DFT results

## a rearranged form of α-cristobalite SiO2(101) with NH2, after replacing 4.9 NH2 per nm² by Cl, 1.63 nm² cell
HSE06//r²SCAN+rVV10 results
remark: the surface is metastable, as it has a lower form
highest occupied energy level in the top half of the slab with respect to vacuum: -9.26 eV
lowest unoccupied eigenvalue of the upper half of the slab, aligned to the vacuum level: -1.52 eV

## gas-phase reaction AuMe3(PMe3) + NH3 → AuMe2(NH2)(PMe3) + CH4
PBE0-D3(BJ) results
magnitude of the imaginary frequency at the transition state: 183 cm^-1
internuclear distance of the partially broken N-H bond in the activated complex: 1.043 Å
internuclear distance of the partially broken Au-C bond in the activated complex: 2.799 Å
R$_{TS}$(C-H) for bond formation: 1.999 Å
R$_{TS}$(Au-N) for bond formation: 2.233 Å

## AlNTi$_{2}$ (P6$_{3}$/mmc, No. 194), one H atom captured by the Al monovacancy, H neighboring 3 Ti, incl. Al vacancy formation, μ_H from H$_{2}$(g), μ_Al from pure Al
RPBE on rescaled r²SCAN geometries results
remark: not checked against measurements
heat of solution without zero-point correction: 2.04 eV
solution energy E$_{sol}$ with r²SCAN ZPE: 2.12 eV

## amorphous indium zinc oxide (In:Zn = 1:1 in atomic ratio) with interstitial oxygen, site hosting a peroxo group at defect charge 0, one O having Zn and In neighbors at 2.12 and 2.19 Å respectively, its partner three In at 2.25, 2.34 and 2.55 Å
DD-PBE0 results
remark: a learned potential made the glass; not checked against measurements, and a related check on crystals missed; a single hole may be bound too weakly; one site in one model; includes a lasting rearrangement of the glass
effective correlation energy U: -1.07 eV